1. chalcopyrite AgGaS2 (I-42d, no. 122): r²SCAN+rVV10 crystal density 4.73 g/cm^3, energy above the convex hull of competing phases -61 meV per atom, crystal binding energy relative to isolated atoms 3.71 eV/atom [experimental value: density 4.72 g/cm³ (chalcopyrite, X-ray)]
2. NiAs-type RhBi (P6_3/mmc, no. 194): r2SCAN elastic shear modulus 46 GPa, Young's modulus E 124 GPa
3. AgIn2Te3I (Cm, no. 8): HSE06 calculated minimum direct band gap 1.27 eV
4. Ca2PI (R-3m, no. 166): DD-RSH-CAM with spin-orbit coupling calculated excess of the smallest direct bandgap over the fundamental bandgap at the DD-RSH-CAM level 0.38 eV
5. Zn2GeS4 (I-42m, no. 121): r2SCAN calculated minimum direct band gap 2.95 eV
6. TlLaSe2 (R-3m, no. 166): r²SCAN+rVV10 volume per atom 32 Å³ per atom
7. NaBiSe2 (R-3m, no. 166): r²SCAN+rVV10 E_f -0.9 eV/atom
8. Ag2SiS3 (Cmc2_1, no. 36): r2SCAN net spin moment 0.0 μB/atom